r2SCAN run on Co3 Ni3 Pd2 (R3m), (11-20)-oriented surface, 5.1 Å thick film finished: mean distance to the nearest neighbour = 2.401 Å, distance between the film's outermost nuclei = 4.234 Å, shortest distance between two atoms = 2.293 Å
PBEsol run on Al5 Cu1 Mn4 (P4/mmm), (110)-oriented surface, 7.8 Å thick film finished: mean distance to the nearest neighbour = 2.532 Å, distance between the film's outermost nuclei = 6.129 Å, shortest distance between two atoms = 2.487 Å
r2SCAN+rVV10 run on nickel disulphide (P21/c), 2D sheet, thickness of 2 layers finished: mean distance to the nearest neighbour = 2.134 Å, height between the outermost atoms = 4.583 Å, mean spacing of the layers = 3.388 Å
HSE06 run on Li2 N2 Ti1 (P-3m1), (11-20)-oriented surface, 9.1 Å thick film finished: mean distance to the nearest neighbour = 1.942 Å, distance between the film's outermost nuclei = 8.082 Å, shortest distance between two atoms = 1.876 Å